| crystal | functional | remark | result |
|---|---|---|---|
| ZnCN₂(110) with a TaAs(103) overlayer | r2SCAN+rVV10 with HSE06 band edges | this method failed a lab check: a barrier's change between two metals on one substrate | n-SBH 2.95 eV; p-SBH 1.97 eV |
| PtSi/Si(100) Schottky contact, with interfacial Sn | r2SCAN with HSE06 band edges | this method failed its lab check | n-SBH 0.79 eV; p-SBH 0.33 eV |
| interface between Ta(110) and BeAl₂O₄(101) (olivine structure) | r2SCAN+rVV10 with HSE06 band edges | - | n-SBH 3.98 eV |
| Cu on H-terminated diamond(111) | r2SCAN with HSE06 band edges | this method failed its lab check | n-SBH 4.53 eV; p-SBH 0.76 eV |